DFT results

buckhornite (Pb2BiAuTe2S3), crystal structure from r2SCAN, cell edges a, c, b in order of increasing length by r2SCAN with spin–orbit coupling (remark: without dispersion, so weakly bound layers or chains may lie too far apart) -> mean Fermi velocity 7.97 ×10⁵ m/s
amorphous In-Ga mixed oxide with a molar In-to-Ga ratio of 3:1, In atom (bonded to 6 O; 2.89 Å from the defect) at an O vacancy holding two H (charge +2; as one H on metal and a hydroxyl; the missing O was bonded to 1 In and 2 Ga; nearest metals In at 1.8 Å, Ga at 1.8 Å, Ga at 2.7 Å, Ga at 2.9 Å and Ga at 3.5 Å) by HSE06 on r2SCAN geometries (remark: such values missed their lab check, which had only other elements; a learned potential made the glass) -> quadrupole coupling C_Q of ¹¹⁵In -124 MHz
NiCl2(10-14) with one added NiCl2 unit, reaction Ni* + CO(g) → Ni(CO)* at the added Ni atom (originally bonded to 4 Cl), 1.44 nm² cell by r2SCAN+rVV10 (remark: not checked against measurements; another spin state is close in energy) -> reaction energy of the ligand's uptake -1.18 eV
BHF2/Mo(321) adsorption system by RPBE//rev-vdW-DF2 (remark: the same calculation in rev-vdW-DF2 missed its lab check) -> adsorption energy (negative if bound) -0.52 eV, formation energy (against HF(g), BH3(g) and H2(g)) -3.24 eV